[GGA-PBEsol] TiNbHf2O8 (P-42m), (001) plane strained biaxially by -1.5%: a-axis lattice constant = 4.958 Å
[PET-OMat-S (machine-learned potential)] L10 NiFe (P4/mmm), (001) plane strained biaxially by -1% (remark: without LO-TO splitting): highest phonon wavenumber at q = 0 (without LO–TO splitting) = 287 1/cm
[revTPSS] NbTi2N3 (P-3m1), (0001) biaxial strain, ε∥ = -1.5%, ε⊥ = 0: DOS near EF (about ±0.2 eV) = 0.435 states/eV per atom
[MACE-MPA-0 (machine-learned potential)] K2PtCl6-type MoRb2Cl6: volume per atom = 30.9 Å3/atom
[GGA-PBE] PtNa2O3 (Fddd), (001) plane strained biaxially by -3%: maximum distance from O to its first-shell neighbors = 2.383 Å, out-of-plane strain normal to (001) = 1.942 %
[GGA-PBE] MoTi2ZrN4 (P4/mmm): DOS near EF (about ±0.2 eV) = 0.506 states/eV per atom
[r2SCAN meta-GGA] MnK2S2 (Ibam), in the Rb2MnS2 lattice: total magnetic moment per atom = 1.00 μB per atom
[r2SCAN meta-GGA] CeO (Fm-3m): Fermi velocity averaged over the Fermi surface = 2.090 10⁵ m/s, G_VRH = 84.61 GPa, Hill Young's modulus EH = 215.5 GPa, C11 = 344.5 GPa, C12 = 65.63 GPa, C44 = 59.83 GPa
[GGA-PBE] Sn5PbBa4O15 (P4/mmm), (001) plane strained biaxially by +1%: out-of-plane strain normal to (001) = -0.602 %
[SevenNet-0 (machine-learned potential)] Hg3SSe2 (I-4m2): G_VRH = 9.95 GPa, Hill Young's modulus EH = 27.74 GPa, C11 = 61.29 GPa, C12 = 29.94 GPa, C13 = 39.59 GPa, C33 = 51.18 GPa
[GGA-PBE] NaCl-type CsBr, (001) biaxial strain, ε∥ = -4.5%, ε⊥ = 0: avg. NN distance rNN = 3.527 Å, shortest center-to-vertex distance in the Cs coordination polyhedron = 3.527 Å, maximum distance from Cs to its first-shell neighbors = 3.693 Å
[SevenNet-l3i5 (machine-learned potential)] RuBiO3 (R3c) (remark: without LO-TO splitting): highest phonon wavenumber at q = 0 (without LO–TO splitting) = 548 1/cm
[DFT-LDA] YLu (P-6m2): DOS near EF (about ±0.2 eV) = 1.740 states/eV per atom, Fermi velocity averaged over the Fermi surface = 3.046 10⁵ m/s
[GGA-PBEsol] Al5Co3 (Pm), (001) plane strained biaxially by -1%: a-axis lattice constant = 4.230 Å, b = 2.736 Å, c = 8.825 Å, mass density = 5.216 g/cm3, avg. NN distance rNN = 2.419 Å, shortest center-to-vertex distance in the Al coordination polyhedron = 2.364 Å
[EAM (force field)] C15 Mo2Zr (Fd-3m), +0.8% [110] uniaxial strain: strain energy Es = 0.846 meV per atom, σ_uniaxial (tensile > 0) = 1.863 GPa
[GGA-PBEsol] LiSbTe2 (P-3m1), -3% uniaxial strain along [0001], other dimensions held: avg. NN distance rNN = 2.953 Å, shortest center-to-vertex distance in the Sb coordination polyhedron = 3.059 Å, maximum distance from Sb to its first-shell neighbors = 3.059 Å